Task: estimate the AM05 result for YGa2AlP4 in Pm.
Answer: hole conductivity effective mass (directional harmonic mean) 0.968 m_e

Task: estimate the DFT-PBE result for MgZn₂O₃ in P3m1, no. 156 (+3% biaxial strain in the (0001) plane).
Answer: hole conductivity effective mass (directional harmonic mean) 0.830 m_e, ΔE vs. the undeformed cell 12.96 meV atom⁻¹ and direction-averaged in-plane stress σ_ip (positive for tension) 5.411 GPa

Q: What does AM05 give for HfGeSi₂O₈ in Imm2, no. 44 (at 20 GPa)?
A: The hole conductivity effective mass (directional harmonic mean) is 1.493 m_e.

Q: What does DFT-PBEsol give for SnGeSi2O8 in P3 (at 4 GPa)?
A: The hole conductivity effective mass (directional harmonic mean) is 1.572 m_e.

Q: What does PBE+SOC give for B1 rubidium bromide (at 1 GPa)?
A: The hole conductivity effective mass (directional harmonic mean) is 1.318 m_e.

Task: estimate the DFT-PBE result for Cs3TiF7 in P4/mbm (-1.2% biaxial strain in the (001) plane) (remark: doubtful).
Answer: hole conductivity effective mass (directional harmonic mean) 3.206 m_e

Q: What does DFT-r2SCAN give for Sc₂InAlO₆ in P-6m2, no. 187 (on the lattice of Sc2GaAlO6) (remark: doubtful)?
A: The hole conductivity effective mass (directional harmonic mean) is 1.476 m_e.

Task: estimate the DFT-PBE result for alpha-quartz silica (at 6 GPa) (remark: doubtful).
Answer: hole conductivity effective mass (directional harmonic mean) 3.283 m_e